Relaxed structures from a DFT study of these cases:
- C on O's site with added H near the interface of amorphous SiO2 on amorphous InGaZnO4
- C on O's site near the interface of amorphous SiO2 on amorphous InGaZnO4

They can include metastable forms and reference structures, such as a clean host or a free molecule. Learned potentials proposed many of the starting structures, and made any amorphous part.

A periodic cell (CGa20HIn20O149Si35Zn20, charge +1), relaxed in HSE06:
246
Lattice="11 0 0 0 11 0 0 0 26.3236" pbc="T T T"
O 6.867 4.636 0.017
Si 9.3 10.136 0.072
O 7.611 10.053 0.184
O 9.787 0.595 0.386
O 6.723 1.985 0.441
Zn 8.894 2.201 0.472
Zn 0.442 5.864 0.546
O 1.522 7.574 0.515
O 4.638 3.841 0.565
Ga 6.241 0.241 0.679
O 2.152 2.611 0.715
O 2.159 10.55 0.84
In 5.373 5.877 0.938
O 9.544 6.139 0.973
O 6.639 7.527 1.098
O 9.974 9.106 1.16
In 8.597 7.641 1.886
Ga 0.829 8.76 1.889
O 9.069 3.38 2
Zn 2.991 3.968 1.994
In 1.889 1.116 2.18
O 1.05 4.85 2.192
O 5.916 10.894 2.44
O 4.3 5.488 2.704
Zn 4.534 9.491 2.713
Ga 10.656 3.741 2.806
O 2.663 8.513 2.823
Zn 7.763 2.634 3.126
O 10.892 7.606 3.141
O 0.671 10.306 3.142
O 0.366 2.101 3.241
O 5.905 2.942 3.173
O 3.405 0.01 3.43
O 3.052 2.587 3.45
O 8.098 8.677 3.599
Zn 7.377 10.437 3.678
Zn 3.642 7.052 3.761
O 8.494 1.03 3.936
Ga 5.56 4.612 3.866
O 6.991 5.764 3.861
Zn 0.75 6.017 3.912
In 4.91 1.338 4.025
Ga 2.18 9.827 4.107
O 5.061 8.361 4.3
In 10.506 0.643 4.426
O 10.284 4.652 4.43
Zn 6.802 7.542 4.801
In 9.859 8.35 4.808
O 2.336 6.338 4.979
O 6.204 0.041 5.203
Ga 2.384 2.294 5.186
In 8.381 5.072 5.349
O 4.699 4.724 5.481
O 1.364 0.791 5.55
O 7.114 3.425 5.564
O 9.899 10.166 5.733
O 8.518 7.094 5.804
O 2.415 9.238 5.765
O 4.035 1.8 5.919
Zn 5.053 9.463 5.984
In 7.702 1.314 6.09
O 1.698 3.765 6.054
O 0.124 7.323 6.158
Zn 10.747 3.666 6.263
Ga 3.037 5.065 6.282
Ga 1.866 7.675 6.556
Ga 5.62 3.719 6.822
C 9.569 2.148 6.869
H 10.3 1.353 7.026
O 6.194 8.115 6.975
O 9.405 5.045 7.298
In 1.939 10.702 7.341
O 3.01 6.531 7.444
O 6.112 1.983 7.546
Ga 9.939 6.863 7.514
O 4.196 10.243 7.545
Ga 4.508 1.056 7.675
Zn 9.779 10.284 7.695
O 3.888 4.028 7.762
O 6.567 5.009 7.824
O 7.757 10.833 7.913
Zn 5.459 6.621 8.135
Ga 7.416 8.956 8.051
O 9.079 2.488 8.221
O 9.179 8.421 8.217
O 1.649 8.8 8.277
O 2.799 1.372 8.448
Ga 8.087 4.12 8.547
O 0.243 0.166 8.594
Ga 2.609 3.189 8.727
O 0.321 6.418 8.796
O 0.806 3.453 9.015
Ga 6.976 1.103 9.228
Zn 10.615 1.861 9.37
In 2.309 7.09 9.433
O 4.464 7.558 9.508
O 5.156 0.641 9.628
Ga 10.849 4.919 9.66
In 4.784 9.563 9.747
O 7.055 2.98 9.798
O 6.834 8.93 9.794
O 9.007 4.939 9.95
Zn 0.898 9.61 10.002
O 3.482 3.117 10.438
Zn 5.385 3.744 10.538
O 7.813 0.513 10.777
O 6.164 5.612 10.763
O 3.213 5.788 10.76
O 2.974 10.094 10.788
In 3.23 1.105 10.939
O 10.358 10.21 10.987
In 8.41 9.46 11.058
O 1.41 8.051 11.195
O 9.944 2.285 11.267
Ga 7.947 5.722 11.298
O 0.505 4.999 11.386
Ga 4.743 6.64 11.353
Zn 2.371 4.308 11.581
O 8.831 7.261 11.72
In 7.888 2.372 11.75
O 1.377 1.508 11.942
Ga 10.723 0.713 12.01
O 4.817 8.389 12.092
O 5.802 2.495 12.192
Zn 10.447 3.836 12.536
In 0.335 6.863 12.509
O 7.883 4.375 12.579
In 2.781 8.911 12.749
O 3.674 1.201 13.021
O 7.654 9.428 13.009
O 4.645 5.581 13.136
Si 5.202 1.546 13.437
O 5.971 0.126 13.537
O 2.466 4.16 13.517
O 2.307 6.842 13.479
Ga 5.821 9.116 13.546
O 9.99 10.969 13.547
Zn 8.566 7.792 13.644
O 10.267 5.486 13.672
O 10.459 8.308 13.766
O 1.42 10.074 13.8
In 6.186 4.214 13.901
Zn 7.917 0.102 14.001
O 8.305 2.004 13.967
In 1.981 2.083 13.972
O 10.886 2.63 13.993
Si 3.209 5.569 13.964
Si 10.907 9.787 14.242
O 6.671 7.657 14.474
O 4.162 9.217 14.515
O 5.308 2.537 14.672
Si 9.554 2.48 14.917
Si 9.827 5.398 15.221
O 9.182 3.946 15.508
O 3.49 5.628 15.546
O 8.72 6.582 15.474
O 6.47 5.215 15.594
Si 7.069 6.663 15.7
O 10.43 9.92 15.802
O 2.153 1.956 15.941
O 9.863 1.488 16.146
O 0.119 5.637 16.133
Si 4.141 9.683 16.083
O 5.454 10.617 16.24
O 7.953 10.822 16.403
O 2.82 10.479 16.521
Si 9.576 10.984 16.663
Si 2.509 0.965 17.131
O 4.432 3.72 17.085
Si 3.642 5.107 17.069
O 6.741 7.324 17.126
O 4.353 8.452 17.088
Si 6.563 0.2 17.235
O 6.342 1.786 17.432
Si 0.632 5.527 17.648
O 2.142 4.954 17.677
Si 5.335 7.479 17.917
O 3.811 1.401 18.01
Si 4.983 2.514 17.977
O 4.502 6.108 18.012
O 1.288 0.882 18.185
O 0.604 7.032 18.248
O 9.911 10.796 18.213
O 10.613 4.595 18.491
O 6.54 10.5 18.687
Si 10.949 0.732 19.048
O 10.14 2.112 19.25
O 5.789 8.084 19.356
O 5.346 3.08 19.454
O 2.619 8.171 19.56
Si 1.182 7.435 19.689
Si 10.359 3.619 19.75
Si 5.911 9.624 19.888
O 4.381 9.996 20.283
O 0.29 0.08 20.473
O 3.125 4.027 20.474
O 1.386 6.084 20.535
O 0.195 8.447 20.469
O 0.655 3.587 20.697
Si 4.705 3.864 20.696
O 9.098 4.124 20.651
Si 3.354 8.877 20.823
O 5.27 5.375 20.875
Si 1.783 4.637 21.097
O 6.75 9.845 21.238
Si 0.635 9.762 21.321
O 4.055 7.701 21.703
O 2.212 9.635 21.676
O 4.966 3.039 22.057
Si 5.015 6.452 22.052
Si 8.817 4.018 22.239
O 6.472 7.018 22.402
O 7.548 3.078 22.529
O 1.909 4.818 22.691
O 10.862 9.824 22.719
O 8.9 8.086 22.816
Si 6.79 10.42 22.766
O 6.105 0.877 22.902
O 8.532 5.467 22.948
Si 6.128 2.475 23.014
O 10.169 3.505 22.958
O 8.374 10.659 23.062
Si 7.854 6.928 23.185
O 4.363 5.645 23.327
Si 9.45 9.509 23.385
O 6.143 9.408 23.821
Si 2.914 5.152 23.892
O 5.803 2.94 24.537
Si 10.557 3.545 24.527
O 2.359 6.43 24.738
O 0.716 2.462 24.821
O 2.959 3.789 24.781
O 7.581 6.96 24.794
O 9.666 9.45 24.978
O 2.948 1.017 25.107
O 10.87 5.026 25.146
O 2.791 9.177 25.085
O 9.109 3.272 25.247
Si 2.227 2.469 25.419
In 8.686 5.341 25.644
In 6.192 8.502 25.606
Si 2.734 7.669 25.714
Si 3.142 10.576 25.873
Si 5.948 3.298 26.102
O 4.281 7.377 26.21
O 4.753 10.401 26.281

A periodic cell (CGa20In20O149Si35Zn20, charge +4), relaxed in r2SCAN:
245
Lattice="11 0 0 0 11 0 0 0 26.3236" pbc="T T T"
O 4.651 10.194 0.017
O 6.834 4.455 0.052
O 7.468 9.86 0.17
Si 9.133 10.035 0.22
O 6.609 1.796 0.438
O 1.475 7.39 0.418
O 4.575 3.678 0.535
Zn 0.388 5.671 0.511
Zn 8.738 2.048 0.619
O 2.212 2.37 0.643
O 1.947 10.257 0.645
Ga 6.137 0.067 0.762
In 5.288 5.714 0.84
O 9.472 0.367 1.034
O 9.448 5.941 0.975
O 9.808 8.817 1.109
O 6.315 7.551 1.309
Ga 0.653 8.629 1.575
In 8.354 7.376 1.847
Zn 3.024 3.75 1.912
In 1.895 0.871 2.009
O 1.098 4.577 2.034
O 9.009 3.157 2.185
Zn 5.203 8.791 2.543
O 5.997 10.622 2.542
O 3.312 8.199 2.605
O 4.405 5.259 2.688
Ga 10.698 3.502 2.759
O 0.833 9.977 2.947
O 0.22 7.392 3.004
O 0.419 1.826 3.135
O 5.942 2.653 3.286
O 3.312 10.985 3.251
Zn 7.819 2.466 3.472
O 3.086 2.61 3.531
O 8.165 8.498 3.592
Zn 0.972 5.733 3.683
Ga 2.508 9.425 3.666
Ga 5.653 4.393 3.793
Zn 3.939 6.798 3.8
O 7.118 5.528 3.882
Zn 7.411 10.25 3.892
In 10.444 0.243 3.973
In 4.87 1.046 4.045
O 8.519 0.863 4.349
O 10.521 4.497 4.321
O 5.3 8.079 4.509
In 10.023 8.012 4.582
O 2.489 6.089 4.882
Zn 6.978 7.274 4.995
Ga 2.418 2.37 5.183
In 8.689 4.844 5.244
O 6.207 10.896 5.335
O 10.287 9.841 5.45
O 4.801 4.472 5.457
O 2.517 9.1 5.481
O 7.411 3.209 5.587
O 1.048 1.037 5.786
O 8.717 6.863 5.776
O 3.703 1.199 5.902
Ga 1.996 7.458 6.138
Zn 5.262 9.284 6.105
O 0.224 7.24 6.163
In 7.681 1.204 6.397
Ga 3.253 5.009 6.389
O 1.987 3.624 6.453
C 0.187 1.428 6.722
Ga 5.842 3.73 6.8
In 2.311 10.549 7.037
O 6.462 8.069 7.143
Zn 10.593 3.232 7.248
O 9.508 4.828 7.3
Zn 10.474 9.498 7.342
O 3.03 6.592 7.363
O 5.989 2 7.48
Ga 10.061 6.622 7.491
O 10.979 0.58 7.622
O 4.355 10.134 7.645
O 8.381 10.665 7.642
Ga 4.505 1.008 7.729
O 6.694 5.059 7.764
O 4.08 4.049 7.932
O 8.761 2.43 8.056
Ga 7.715 9.002 8.101
O 1.329 9.112 8.192
O 9.358 8.172 8.257
O 2.718 1.264 8.384
Ga 2.456 3.131 8.463
Zn 5.847 6.764 8.478
Ga 8.034 4.056 8.645
O 0.395 6.267 8.819
O 0.677 3.41 8.918
Zn 9.21 0.84 9.063
In 2.285 7.071 9.327
O 4.354 7.704 9.476
O 4.97 0.699 9.728
Zn 4.923 4.315 9.767
Ga 10.837 4.799 9.791
O 6.991 9.225 9.805
O 6.7 3.38 9.915
In 4.851 9.608 9.877
O 8.974 5.005 9.973
Zn 1.031 9.695 10.061
Ga 6.42 1.603 10.255
O 3.297 3.119 10.255
O 10.381 10.72 10.343
O 3.474 5.67 10.532
O 6.274 6.188 10.455
O 8.011 0.822 10.706
O 2.877 10.147 10.815
In 3.041 1.185 10.859
O 1.403 8.073 11.094
Ga 7.939 5.962 11.23
In 8.512 9.687 11.193
Ga 4.742 6.797 11.34
O 0.647 5.098 11.394
O 9.914 2.773 11.489
Zn 2.494 4.325 11.529
Ga 10.614 1.086 11.688
O 8.963 7.436 11.711
O 1.31 1.685 11.956
O 6.002 2.083 12.056
In 8.003 2.857 12.138
O 4.811 8.566 12.059
In 0.206 6.953 12.393
O 7.491 4.802 12.635
Zn 0.05 3.902 12.838
In 2.727 9.016 12.777
O 3.676 1.159 12.916
O 9.904 10.936 12.977
O 4.486 5.798 13.059
O 7.622 9.526 13.067
Si 5.192 1.506 13.38
O 2.311 4.295 13.45
O 2.17 7.004 13.462
Ga 5.747 9.17 13.636
O 10.243 5.561 13.652
Zn 8.562 7.89 13.675
O 10.497 8.461 13.692
O 5.883 0.103 13.793
O 1.369 10.381 13.754
Si 3.035 5.696 13.923
In 1.9 1.636 14.029
In 5.901 4.534 14.025
Si 10.806 10.007 14.008
O 8.324 2.024 14.097
Zn 7.822 0.165 14.158
O 10.921 2.567 14.219
O 5.253 2.682 14.443
O 6.589 7.67 14.421
O 4.026 9.21 14.545
Si 9.534 2.591 15.068
Si 9.793 5.525 15.209
O 8.692 6.742 15.432
O 9.106 4.092 15.474
O 3.484 5.646 15.473
O 10.228 10.295 15.496
O 6.467 5.321 15.743
Si 7.035 6.792 15.733
O 2.217 1.97 15.949
O 0.07 5.712 16.142
Si 3.999 9.645 16.143
O 5.347 10.52 16.313
O 9.68 1.685 16.382
O 7.854 10.844 16.394
O 2.699 10.485 16.57
Si 9.463 0.112 16.669
O 4.378 3.69 16.99
Si 3.607 5.095 17.016
O 6.659 7.533 17.099
O 4.157 8.383 17.114
Si 2.459 0.992 17.193
Si 6.457 0.173 17.263
O 6.255 1.769 17.355
O 2.106 4.956 17.614
Si 0.586 5.512 17.661
Si 5.241 7.487 17.919
Si 4.936 2.53 17.952
O 4.519 6.05 17.961
O 3.767 1.41 18.069
O 9.916 10.738 18.147
O 1.201 0.99 18.2
O 0.558 6.994 18.31
O 10.586 4.516 18.465
O 6.466 10.509 18.727
Si 10.874 0.715 19.064
O 9.989 2.053 19.31
O 5.369 3.139 19.389
O 5.686 8.063 19.365
O 2.586 8.074 19.661
Si 10.309 3.57 19.757
Si 1.129 7.367 19.766
Si 5.842 9.595 19.915
O 3.117 4.039 20.338
O 4.321 9.965 20.35
O 0.243 0.011 20.453
O 0.137 8.38 20.542
O 0.65 3.453 20.64
Si 4.689 3.887 20.638
O 1.281 5.991 20.59
O 9.127 4.184 20.72
O 5.253 5.393 20.874
Si 3.31 8.83 20.908
Si 1.76 4.527 21.039
O 6.734 9.752 21.239
Si 0.576 9.719 21.355
O 2.149 9.591 21.738
O 4.046 7.681 21.811
O 4.9 3.041 22.003
Si 5.002 6.411 22.102
Si 8.79 3.992 22.289
O 7.475 3.098 22.503
O 6.471 6.946 22.506
O 1.928 4.59 22.637
O 10.785 9.829 22.744
Si 6.71 10.384 22.744
O 6.03 0.851 22.781
Si 6.06 2.441 22.945
O 10.092 3.361 23.011
O 8.871 8.066 23.129
O 8.276 10.64 23.107
O 8.527 5.406 23.166
O 4.352 5.535 23.344
Si 7.808 6.889 23.363
Si 9.406 9.571 23.492
Si 2.913 4.938 23.838
O 6.002 9.407 23.799
O 5.763 2.842 24.503
Si 10.508 3.294 24.57
O 2.967 3.558 24.712
O 2.265 6.168 24.703
O 0.693 2.227 24.814
O 2.798 8.938 24.949
O 2.932 0.778 25.024
O 7.437 6.876 24.974
O 9.718 9.777 25.073
O 10.804 4.789 25.186
Si 2.235 2.241 25.334
O 9.087 2.975 25.34
In 5.987 8.433 25.546
In 8.642 5.118 25.587
Si 2.683 7.443 25.597
Si 3.068 10.329 25.776
Si 5.89 3.123 26.078
O 4.245 7.152 26.055

A periodic cell (CGa20In20O149Si35Zn20, charge +2), relaxed in r2SCAN:
245
Lattice="11 0 0 0 11 0 0 0 26.3236" pbc="T T T"
O 6.811 4.587 0.075
O 7.445 9.961 0.074
Si 9.116 10.003 0.111
Zn 8.839 2.09 0.437
O 9.615 0.433 0.546
O 6.639 1.912 0.457
O 4.561 3.768 0.53
Zn 0.363 5.763 0.523
O 1.389 7.55 0.512
Ga 6.151 0.17 0.708
O 2.151 2.521 0.653
O 2.046 10.48 0.734
In 5.245 5.82 0.884
O 9.435 6.07 0.93
O 9.669 8.931 1.237
O 6.325 7.626 1.309
Ga 0.467 8.652 1.762
O 9.062 3.29 1.94
Zn 3.011 3.865 1.938
In 8.328 7.326 2.024
In 1.968 1.02 2.11
O 1.079 4.711 2.067
O 6.004 10.693 2.469
O 3.274 8.255 2.636
Zn 5.157 8.89 2.574
Ga 10.689 3.566 2.713
O 4.426 5.311 2.734
O 0.363 1.898 3.08
Zn 7.85 2.457 3.104
O 10.948 7.387 3.088
O 0.782 9.981 3.084
O 3.379 0.007 3.323
O 6.004 2.769 3.273
O 3.089 2.589 3.435
O 8.082 8.504 3.7
Ga 2.496 9.493 3.724
Zn 0.855 5.794 3.78
Zn 3.912 6.855 3.828
Zn 7.477 10.319 3.751
Ga 5.725 4.488 3.86
O 7.185 5.646 3.863
O 8.58 0.917 3.988
In 4.934 1.145 4.035
In 10.606 0.445 4.347
O 10.421 4.504 4.307
O 5.263 8.15 4.5
In 9.932 8.183 4.728
O 2.43 6.179 4.876
Ga 2.393 2.289 5.117
Zn 6.925 7.34 5.092
O 6.274 10.939 5.238
In 8.662 4.861 5.345
O 4.825 4.657 5.487
O 2.479 9.152 5.538
O 1.259 0.897 5.566
O 7.313 3.328 5.706
O 9.905 10.001 5.655
O 3.93 1.543 5.908
O 8.681 6.891 5.894
O 1.798 3.713 6.127
Zn 5.215 9.388 6.069
In 7.838 1.156 6.173
O 0.185 7.326 6.186
Ga 1.964 7.519 6.163
Ga 3.15 4.997 6.34
Zn 0.032 3.314 6.936
Ga 5.773 3.763 6.864
In 2.16 10.733 7.033
O 6.341 8.055 7.112
C 9.705 1.83 7.269
O 9.572 4.909 7.425
O 2.904 6.572 7.399
Ga 9.957 6.81 7.505
Zn 10.364 9.862 7.546
O 6.042 2.028 7.581
O 4.231 10.197 7.57
Ga 4.501 1.044 7.699
O 3.995 4.066 7.818
O 6.677 5.057 7.876
O 10.408 0.798 7.959
O 7.477 10.87 7.959
Ga 7.512 9.044 8.133
O 9.242 8.416 8.244
O 1.197 9.382 8.265
O 8.848 2.382 8.364
Zn 5.715 6.665 8.436
O 2.769 1.36 8.462
Ga 8.14 4.136 8.608
Ga 2.637 3.203 8.698
O 0.873 3.643 8.827
O 0.277 6.553 8.895
Ga 6.902 1.221 9.208
In 2.271 7.098 9.378
O 4.385 7.644 9.49
Ga 10.855 4.945 9.637
O 5.131 0.676 9.729
Zn 9.737 1.189 9.763
O 6.984 3.07 9.886
O 6.905 8.894 9.894
In 4.856 9.598 9.857
O 9.015 4.97 10.03
Zn 1.094 9.759 10.171
O 3.496 3.182 10.427
Zn 5.331 3.892 10.458
O 7.945 0.619 10.685
O 6.155 5.796 10.652
O 3.206 5.821 10.752
O 10.477 10.599 10.834
O 2.969 10.168 10.869
In 3.277 1.188 10.981
In 8.502 9.528 11.097
O 1.427 8.104 11.171
Ga 7.934 5.822 11.309
O 9.862 2.385 11.429
O 0.526 5.031 11.369
Ga 4.693 6.71 11.384
Zn 2.359 4.321 11.573
O 8.924 7.331 11.731
In 7.807 2.493 11.845
O 1.444 1.767 11.991
O 4.827 8.48 12.077
Ga 10.827 0.953 12.218
O 5.733 2.508 12.238
In 0.286 6.906 12.441
Zn 10.517 3.89 12.567
O 7.725 4.524 12.62
In 2.776 8.982 12.802
O 7.677 9.475 13.016
O 3.655 1.136 13.101
O 4.609 5.687 13.137
Si 5.172 1.556 13.494
O 2.447 4.243 13.528
O 2.261 6.928 13.485
O 9.931 10.964 13.496
O 5.99 0.156 13.574
Ga 5.82 9.17 13.563
O 10.247 5.518 13.657
Zn 8.566 7.832 13.67
O 10.473 8.347 13.765
O 1.373 10.203 13.761
O 8.257 2.057 14.024
O 10.869 2.587 14.001
In 6.08 4.273 13.958
Si 3.168 5.663 13.976
Zn 7.912 0.137 14.074
In 2.058 2.188 14.063
Si 10.883 9.835 14.243
O 6.644 7.687 14.446
O 4.135 9.249 14.527
O 5.209 2.571 14.723
Si 9.53 2.525 14.951
Si 9.815 5.457 15.216
O 9.189 4.001 15.519
O 8.692 6.636 15.46
O 6.433 5.265 15.65
O 3.476 5.688 15.553
Si 7.034 6.719 15.707
O 10.405 9.974 15.799
O 2.071 2.064 16.04
O 0.111 5.708 16.117
Si 4.093 9.74 16.097
O 9.834 1.531 16.179
O 5.417 10.663 16.229
O 7.922 10.854 16.386
O 2.77 10.562 16.496
Si 9.545 0.022 16.683
O 4.397 3.757 17.095
Si 3.612 5.149 17.082
O 6.692 7.426 17.107
O 4.285 8.517 17.117
Si 6.528 0.237 17.233
Si 2.459 1.022 17.186
O 6.316 1.827 17.422
Si 0.599 5.578 17.648
O 2.106 4.99 17.678
Si 5.288 7.539 17.926
O 3.789 1.431 18.037
Si 4.959 2.551 17.989
O 4.476 6.153 18.016
O 0.586 7.086 18.242
O 9.865 10.824 18.233
O 1.247 0.904 18.253
O 10.554 4.647 18.47
O 6.498 10.528 18.679
Si 10.881 0.776 19.091
O 10.057 2.16 19.253
O 5.746 8.117 19.371
O 5.338 3.114 19.464
O 2.597 8.236 19.569
Si 10.285 3.677 19.74
Si 1.169 7.478 19.688
Si 5.888 9.657 19.903
O 4.368 10.044 20.333
O 3.065 3.982 20.436
O 0.179 0.116 20.525
O 1.396 6.107 20.502
O 0.162 8.468 20.477
O 0.59 3.62 20.671
Si 4.645 3.873 20.699
O 9.048 4.221 20.667
O 5.151 5.404 20.881
Si 3.313 8.935 20.854
Si 1.744 4.643 21.064
O 6.775 9.865 21.224
Si 0.567 9.785 21.348
O 3.99 7.744 21.738
O 2.154 9.699 21.686
O 4.902 3.055 22.069
Si 4.926 6.471 22.072
Si 8.756 4.029 22.25
O 6.412 6.985 22.404
O 7.491 3.066 22.473
O 1.853 4.812 22.661
O 10.787 9.789 22.747
Si 6.729 10.402 22.771
O 6.055 0.87 22.887
O 10.112 3.483 22.938
O 8.828 8.033 22.908
Si 6.079 2.467 22.996
O 8.432 5.424 23.1
O 8.297 10.61 23.176
Si 7.739 6.913 23.27
O 4.281 5.67 23.359
Si 9.394 9.463 23.452
O 5.996 9.365 23.742
Si 2.836 5.114 23.886
O 5.799 2.939 24.529
Si 10.493 3.447 24.51
O 2.906 3.719 24.723
O 0.66 2.372 24.788
O 2.216 6.339 24.778
O 7.4 6.949 24.88
O 2.912 0.942 25.014
O 2.727 9.095 25.023
O 9.657 9.382 25.043
O 9.032 3.142 25.208
O 10.787 4.928 25.15
Si 2.19 2.387 25.358
In 8.608 5.245 25.579
In 5.98 8.507 25.567
Si 2.615 7.614 25.702
Si 3.066 10.507 25.809
Si 5.9 3.237 26.108
O 4.183 7.292 26.134
O 4.68 10.339 26.244

A periodic cell (CGa20HIn20O149Si35Zn20, charge +7), relaxed in r2SCAN:
246
Lattice="11 0 0 0 11 0 0 0 26.3236" pbc="T T T"
O 6.878 4.4 0.005
Si 9.305 9.986 0.09
O 7.656 9.968 0.203
Zn 0.487 5.582 0.329
Zn 8.793 1.994 0.415
O 6.694 1.766 0.501
O 2.047 2.238 0.493
O 1.576 7.297 0.451
O 9.926 0.419 0.589
O 4.625 3.569 0.579
O 1.967 10.088 0.585
Ga 6.178 0.009 0.719
O 9.549 5.896 0.836
In 5.378 5.646 0.85
O 9.926 8.883 1.144
O 6.428 7.545 1.217
In 0.938 0.694 1.333
Ga 0.77 8.529 1.607
Zn 2.96 3.47 1.743
In 8.493 7.375 1.656
O 1.132 4.558 1.937
O 9.165 3.08 1.99
Zn 5.311 8.64 2.509
O 6.011 10.514 2.502
O 3.346 8.394 2.649
Ga 10.771 3.523 2.711
O 4.588 5.397 2.711
O 0.767 10.044 2.904
O 0.603 1.867 3.044
O 0.266 7.365 3.021
Zn 7.871 2.414 3.122
O 3.156 0.417 3.297
O 8.179 8.218 3.532
O 3.364 3.183 3.61
Zn 1.075 5.696 3.57
Ga 2.521 9.721 3.557
Zn 7.572 10.025 3.719
O 6.146 2.497 3.807
Zn 3.909 6.857 3.76
O 8.554 0.714 3.914
Ga 5.319 4.171 3.891
In 5.091 0.745 4.08
O 7.064 5.068 4.182
In 10.601 0.411 4.257
Ga 2.494 1.826 4.428
O 10.691 4.374 4.397
O 5.388 7.962 4.487
In 10.03 8.001 4.553
O 2.449 6.18 4.865
Zn 6.995 6.94 4.916
O 6.415 10.597 5.27
O 2.473 9.308 5.39
In 8.634 4.569 5.501
O 10.009 9.88 5.489
O 1.083 1.261 5.565
O 4.719 4.574 5.598
O 8.876 6.648 5.748
O 3.788 1.15 5.78
O 9.231 2.585 5.929
Zn 0.181 3.13 5.949
In 7.833 1.014 6.045
Ga 2.059 7.636 6.043
Zn 5.273 9.121 6.095
O 0.267 7.535 6.237
Ga 3.119 5.101 6.372
O 1.8 3.854 6.805
In 2.252 10.882 6.881
O 6.131 1.965 7.044
Ga 5.633 3.744 6.972
O 6.51 7.918 7.113
O 7.165 4.672 7.203
Zn 10.614 9.391 7.246
O 3.026 6.744 7.319
Ga 10.027 6.683 7.396
Ga 4.673 0.975 7.603
O 4.405 10.124 7.577
O 8.267 10.742 7.627
O 9.711 4.881 7.763
O 4.147 4.147 8.031
Ga 7.711 9.021 7.973
O 9.341 8.23 8.204
O 1.281 9.548 8.177
O 2.877 1.346 8.305
O 0.009 1.281 8.37
Ga 2.512 3.143 8.382
Ga 8.121 4.15 8.683
Zn 5.87 7.183 8.747
C 10.631 2.387 8.813
O 0.413 6.489 8.814
Zn 9.21 0.399 9.128
O 9.354 2.557 9.063
O 0.472 3.323 9.135
In 2.29 7.134 9.306
O 5.044 0.843 9.603
O 6.624 3.364 9.586
Ga 10.63 5.068 9.619
O 4.236 7.862 9.597
O 6.849 9.029 9.671
In 4.753 9.796 9.808
Zn 4.869 4.37 9.884
Zn 1.018 9.763 10.107
O 3.088 3.216 10.223
O 8.823 5.016 10.198
Ga 6.542 1.652 10.251
O 6.116 6.148 10.434
O 3.394 5.73 10.529
O 7.929 0.558 10.615
O 10.284 10.539 10.627
In 2.918 1.301 10.865
H 9.318 2.911 10.924
O 2.867 10.278 10.873
O 1.423 8.118 11.128
In 8.271 9.52 11.2
O 0.421 5.11 11.316
Ga 7.761 5.991 11.344
Ga 4.611 6.89 11.371
Zn 2.301 4.461 11.476
O 8.807 7.465 11.745
O 9.447 2.64 11.85
Ga 10.41 0.952 11.91
O 1.089 1.678 11.948
O 5.998 2.142 11.951
O 4.773 8.613 12.121
In 0.109 7.007 12.36
O 7.17 5.058 12.823
In 2.691 9.048 12.822
O 3.605 1.476 12.906
In 7.622 3.103 12.93
Zn 0.048 4.008 12.952
O 4.268 5.928 13.052
O 7.529 9.519 13.157
Si 5.169 1.613 13.309
O 9.797 0.021 13.355
O 2.104 4.433 13.413
O 1.981 7.118 13.594
O 5.805 0.199 13.741
O 10.123 5.613 13.665
O 10.405 8.48 13.681
Ga 5.701 9.179 13.71
Zn 8.496 7.889 13.764
O 1.307 10.38 13.785
Si 2.841 5.795 13.941
In 1.78 1.568 14.053
O 10.895 2.609 14.248
Si 10.766 9.968 14.172
Zn 7.759 0.131 14.307
O 5.593 2.841 14.26
In 5.523 4.874 14.343
O 8.312 1.982 14.456
O 6.541 7.629 14.53
O 4.005 9.242 14.587
Si 9.614 2.583 15.259
Si 9.811 5.572 15.268
O 3.529 5.573 15.425
O 8.733 6.797 15.544
O 9.195 4.109 15.593
O 10.34 10.116 15.721
O 2.291 1.999 15.913
O 6.6 5.32 15.917
Si 7.089 6.827 15.872
O 0.16 5.774 16.094
Si 4.03 9.676 16.192
O 5.429 10.495 16.305
O 9.885 1.596 16.478
O 7.931 10.838 16.463
O 2.739 10.531 16.592
Si 9.55 0.038 16.797
O 4.453 3.704 16.947
Si 3.625 5.079 17.046
Si 2.482 1.041 17.195
O 6.681 7.597 17.203
O 4.171 8.407 17.151
Si 6.506 0.157 17.308
O 6.289 1.754 17.366
O 2.122 4.923 17.584
Si 0.625 5.554 17.639
Si 4.984 2.542 17.956
O 4.521 6.068 17.951
Si 5.239 7.515 17.984
O 3.786 1.46 18.068
O 1.208 1.044 18.169
O 0.668 7.029 18.282
O 9.947 10.725 18.301
O 10.579 4.577 18.396
O 6.484 10.491 18.764
Si 10.928 0.775 19.111
O 10.016 2.102 19.297
O 5.393 3.166 19.385
O 5.665 8.059 19.44
Si 10.308 3.635 19.7
Si 1.205 7.434 19.747
O 2.672 8.127 19.669
Si 5.889 9.589 19.979
O 3.136 4.08 20.326
O 0.385 0.134 20.502
O 0.205 8.483 20.458
O 4.396 9.992 20.464
O 0.652 3.554 20.574
Si 4.7 3.889 20.644
O 9.091 4.232 20.627
O 1.337 6.075 20.607
O 5.288 5.383 20.89
Si 1.778 4.587 21.018
Si 3.364 8.846 20.96
O 6.834 9.713 21.271
Si 0.649 9.781 21.334
O 2.196 9.598 21.784
O 4.049 7.66 21.856
O 4.884 3.019 22.005
Si 5.009 6.392 22.116
Si 8.776 3.977 22.187
O 7.459 3.1 22.443
O 6.462 6.942 22.546
O 1.931 4.58 22.625
O 6.074 0.827 22.733
O 10.804 9.853 22.691
O 10.098 3.318 22.845
Si 6.758 10.368 22.762
Si 6.071 2.412 22.911
O 8.902 8.018 22.943
O 8.544 5.366 23.118
O 8.307 10.598 23.211
Si 7.856 6.862 23.295
O 4.371 5.494 23.352
Si 9.446 9.483 23.407
Si 2.944 4.862 23.817
O 6 9.433 23.828
Si 10.534 3.215 24.387
O 5.807 2.739 24.506
O 0.706 2.116 24.6
O 3.02 3.445 24.646
O 2.31 6.031 24.782
O 7.561 6.882 24.931
O 2.896 8.818 24.926
O 2.93 0.655 24.97
O 9.796 9.461 24.998
O 10.853 4.678 25.058
Si 2.229 2.134 25.178
O 9.095 2.914 25.151
In 8.694 5.055 25.467
In 6.031 8.346 25.483
Si 2.764 7.34 25.608
Si 3.128 10.224 25.733
Si 5.932 3.062 26.065
O 4.327 7.064 26.065
O 4.702 10.134 26.321
